Y2Ru2BSi2 (C2/m, #12), Cl_B, 1/4 substitution by r2SCAN meta-GGA -> density of states within about 0.4 eV of the Fermi energy 0.442 states/eV per atom
TiSnNbS6 (titanium tin niobium sulfide) (Cm, #8) by HISS -> density of states within about 0.4 eV of the Fermi energy 0.255 states/eV per atom
Ba6O5F (C2/m, #12), Se_O (site 2 of 3), 1/15 substitution by optPBE-vdW -> density of states within about 0.4 eV of the Fermi energy 0.200 states/eV per atom
CaPt4Al6 intermetallic (P-6m2, #187), Pt_Ca⁰, 66-site supercell by BEEF-vdW -> density of states within about 0.4 eV of the Fermi energy 0.383 states/eV per atom
CaZr3N4 (calcium zirconium nitride) (P6_3/mmc, #194), Hf_Zr (site 2 of 2), 1/18 substitution by r2SCAN meta-GGA -> density of states within about 0.4 eV of the Fermi energy 0.242 states/eV per atom
CaPt4Ge2 (calcium platinum germanide) (P4_2/mnm, #136) by r2SCAN meta-GGA -> density of states within about 0.4 eV of the Fermi energy 0.404 states/eV per atom
LuNiGa2 (Cmcm) by optB88-vdW -> density of states within about 0.4 eV of the Fermi energy 0.402 states/eV per atom
TaRuRh2 intermetallic (Cmcm, #63) by HSEsol -> density of states within about 0.4 eV of the Fermi energy 0.500 states/eV per atom, mixing energy relative to TaRh3 and TaRu3 in the P63/mmc structure -34.08 meV atom⁻¹